1. Sr6RhPd2 (P21/c): r2SCAN Sr 4d contribution to N(E_F) in states per eV per Sr atom 0.55, Rh 4d contribution to N(E_F) in states per eV per Rh atom 0.14, Pd 4d contribution to N(E_F) in states per eV per Pd atom 0.083
2. tetragonal intermetallic Ti2MnAg (P4/mmm): r2SCAN Ti 3d contribution to N(E_F) in states per eV per Ti atom 0.90, Mn 3d contribution to N(E_F) in states per eV per Mn atom 0.29, Ag 4d contribution to N(E_F) in states per eV per Ag atom 0.062